First-principles data

Compound  System  Method  Remark  Result
reaction Mo(CH2CHCH2)Cp(CO)2* → Mo(CH2CHCH2)Cp(CO)* + CO* on Mo(110) precovered with 4.6 NH per nm²  A = 1.75 nm²  RPBE//rev-vdW-DF2  the barrier may be too high, as the path starts above the reactants' lowest state  barrier height from the adsorbed reactant to the transition state 0.68 eV; ETS relative to the gas-phase reactant -1.07 eV; ETS(covered) − ETS(clean), both relative to the gas phase 0.86 eV
the reaction RuCp2* → Ru(Cp)* + (Cp)* on Ru(10-15) precovered with 8.9 NH per nm²  1.69 nm² cell  RPBE//rev-vdW-DF2  the reactant is unbound in this method, so this means little  barrier height from the adsorbed reactant to the transition state 3.57 eV
decomposition of SiH₃N(CH₃)₂* to N(CH₃)₂* + SiH₃* on C54-structured TiSi₂(111) with Si termination and a precoverage of 4.4 CH₃CH(CH₃)O/nm²  A = 1.36 nm²  RPBE//rev-vdW-DF2  the surface itself rearranges; the layer rearranges into a lower form than its reference; an adsorbed state may be short-lived; it may split as it lands; the layer has a lower arrangement that the search missed; counts from the reactant's rearranged layer; the top may be too high, as its layer is in a higher form than the reactant's; the search may have missed a lower arrangement of the layer; the reactant is unbound in this method, so this means little  barrier height from the adsorbed reactant to the transition state 4.14 eV
surface reaction CC(O)O_ads → CO₂_ads + C_ads over Ir(100)  -  rev-vdW-DF2  this method missed its lab check  barrier height from the adsorbed reactant to the transition state 0.61 eV
reaction ScCp3* → ScCp2* + (Cp)* on Sc/Si-terminated ScSi(010) (axes c < a < b)  -  optB88-vdW//rev-vdW-DF2  the same calculation in rev-vdW-DF2 missed its lab check; an adsorbate's ring lies on the surface, and has nearly left its metal; only an estimate, as no saddle converged  barrier height from the adsorbed reactant to the transition state 0.02 eV
the reaction RuO4* → RuO3* + O* on Ru/Si-terminated CsCl-type RuSi(110) precovered with 4.1 N(CH3)2 per nm²  0.97 nm² cell  rev-vdW-DF2  this method missed its lab check on clean surfaces' barriers; the surface itself rearranges; the layer rearranges into a higher form than its reference, and a lower one may exist; an adsorbed state may be short-lived; only an estimate, as no saddle converged  barrier height from the adsorbed reactant to the transition state 1.10 eV
the reaction AlH2(Cp)* → AlH2* + (Cp)* on Al/Ru-terminated RuAl(110)  -  r2SCAN+rVV10//rev-vdW-DF2  the same calculation in rev-vdW-DF2 missed its lab check; an adsorbate's ring lies on the surface, and has nearly left its metal; only an estimate, as no saddle converged; the slab's lower magnetic state isn't used; further bonds break past the saddle  barrier height from the adsorbed reactant to the transition state 0.81 eV
CH* -> C* + H* on Al-terminated NiAl(100)  -  r2SCAN+rVV10//rev-vdW-DF2  the same calculation in rev-vdW-DF2 missed its lab check  barrier height from the adsorbed reactant to the transition state 1.47 eV
reaction Ti(CH3CH(CH3)O)2* → Ti(CH3CH(CH3)O)(CH3C(CH3)O)* + H* on Si/Ti-terminated Ti5Si3(0001)  -  r2SCAN+rVV10//rev-vdW-DF2  the same calculation in rev-vdW-DF2 missed its lab check; run without spin, with rev-vdW-DF2's change with spin added; the program warned about an electronic state  barrier height from the adsorbed reactant to the transition state 0.35 eV
reaction Al(dmap)Cl* → AlCl* + dmap* on Al/Cu-terminated η2-CuAl(001) (axes b < c < a)  dmap: 1-dimethylamino-2-propoxide  rev-vdW-DF2  this method missed its lab check; DFT didn't follow the whole path  barrier height from the adsorbed reactant to the transition state 1.34 eV
reaction Co(iPr-dad)2* → Co(CH3CH(CH3)NCHCNCH(CH3)CH3)(iPr-dad)* + H* on Co/Si-terminated CoSi(100) precovered with 10.2 H per nm²  1.56 nm² cell, iPr-dad: 1,4-diisopropyl-1,4-diazabutadiene  RPBE//rev-vdW-DF2  the reactant is unbound in this method, so this means little  barrier height from the adsorbed reactant to the transition state 2.31 eV
splitting of surface-bound SiFCH₃ into surface-bound SiCH₃ and one fluorine adatom on the nickel/silicon-terminated (010) face of NiSi (b the shortest axis, c the longest)  -  rev-vdW-DF2  this method missed its lab check  barrier height from the adsorbed reactant to the transition state 0.22 eV
reaction Mo(PF₃)₆* → Mo(PF₃)₅* + PF₃* on Si-terminated tetragonal MoSi₂(112) precovered with 2.4 Cl per nm²  A = 1.65 nm²  rev-vdW-DF2  this method missed its lab check on clean surfaces' barriers  barrier height from the adsorbed reactant to the transition state 1.57 eV; ETS relative to the gas-phase reactant 0.97 eV; ETS(covered) − ETS(clean), both relative to the gas phase 0.14 eV
CH₃C(CH₃)O* → CH₃C(CH₂)O* + H* on W(110)  -  rev-vdW-DF2  this method missed its lab check  barrier height from the adsorbed reactant to the transition state 0.46 eV; ETS relative to the gas-phase reactant -1.50 eV
the reaction SiClCH3* → CH3* + SiCl* on Si-terminated Mo5Si3(110)  -  RPBE//rev-vdW-DF2  -  barrier height from the adsorbed reactant to the transition state 1.66 eV
surface reaction AlI₃* → AlI₂* + I* over Al₃Sc(111) (Al/Sc termination) at a Me-amd coverage of 2.5 per nm²  2.03 nm² cell, Me-amd: N,N'-dimethylacetamidinate  r2SCAN+rVV10//rev-vdW-DF2  the same calculation in rev-vdW-DF2 missed its lab check on clean surfaces' barriers; an adsorbed state may be short-lived; it may split as it lands  barrier height from the adsorbed reactant to the transition state 0.11 eV
reaction Ti(HN(CH3)2)(N(CH3)2)(NH2)(Cp)* → Ti(N(CH3)2)(NH2)(Cp)* + HN(CH3)2* on N/Ti-terminated TiN(100)  -  RPBE//rev-vdW-DF2  -  barrier height from the adsorbed reactant to the transition state 0.23 eV
reaction SiH3N(CH3)2* → N(CH3)2* + SiH3* on Si-terminated CoSi2(111) precovered with 2.7 Me-amd per nm²  1.49 nm² cell, Me-amd: N,N'-dimethylacetamidinate  RPBE//rev-vdW-DF2  an adsorbed state may be short-lived; the layer has a lower arrangement that the search missed; the layer rearranges into a higher form than its reference, and a lower one may exist; only an estimate, as no saddle converged; the reactant is unbound in this method, so this means little  barrier height from the adsorbed reactant to the transition state 2.39 eV
the reaction Rh(acac)(CO)2* → Rh(CH3C(O)CHC(CH2)O)(CO)2* + H* on Rh(211) precovered with 11.2 H per nm²  1.78 nm² cell, acac: acetylacetonate  rev-vdW-DF2  this method missed its lab check on clean surfaces' barriers; the barrier may be too high, as the path starts above the reactants' lowest state  barrier height from the adsorbed reactant to the transition state 0.82 eV; ETS relative to the gas-phase reactant -2.20 eV; ETS(covered) − ETS(clean), both relative to the gas phase 1.40 eV
SiI₃OCH₃* dissociation to CH₃O* and SiI₃* on the Si termination of ZrSi₂(021) (c < a < b setting)  -  rev-vdW-DF2  this method missed its lab check; the path may rise further; only an estimate, as no saddle converged; further bonds break past the saddle  barrier height from the adsorbed reactant to the transition state 0.15 eV; ETS relative to the gas-phase reactant -0.71 eV
reaction SiH₃CH₃* → CH₃* + SiH₃* on Si-terminated tetragonal WSi₂(112) precovered with 18.5 W per nm²  A = 1.24 nm²  optB88-vdW//rev-vdW-DF2  the same calculation in rev-vdW-DF2 missed its lab check on clean surfaces' barriers; an adsorbed state may be short-lived; it may split as it lands; the layer is metastable; only an estimate, as no saddle converged; further bonds break past the saddle  barrier height from the adsorbed reactant to the transition state 0.10 eV
the reaction cyclo[CH2CH2CH2CH2CH2]* → cyclo[CH2CH2CH2CH2CH]* + H* on Si-terminated HfSi(210) (axes b < c < a)  -  r2SCAN+rVV10//rev-vdW-DF2  the same calculation in rev-vdW-DF2 missed its lab check  barrier height from the adsorbed reactant to the transition state 1.02 eV; ETS relative to the gas-phase reactant 0.35 eV
reaction AlCpCl* → AlCl* + (Cp)* on Al/Cu-terminated θ-CuAl2(101)  -  r2SCAN+rVV10//rev-vdW-DF2  the same calculation in rev-vdW-DF2 missed its lab check  barrier height from the adsorbed reactant to the transition state 0.38 eV
elementary step *Hf(NH)I₄ → *Hf(HI)NI₃ on the Hf/N-terminated (100) surface of HfN  -  rev-vdW-DF2  this method missed its lab check; the path's real top is probably higher; only an estimate, as no saddle converged  barrier height from the adsorbed reactant to the transition state 2.05 eV